| formula | symmetry | case | functional | Seebeck coefficient at 900 K (doping 1e+18 per cm³) [μV/K] | Seebeck coefficient at 900 K (doping 1e+19 per cm³) [μV/K] | Seebeck coefficient at 900 K (doping 1e+20 per cm³) [μV/K] | Seebeck coefficient at 900 K (doping 1e+21 per cm³) [μV/K] |
|---|---|---|---|---|---|---|---|
| Mg2SeS | P-4m2 | holes | HSE06+SOC | 814 | 615 | 418 | 226 |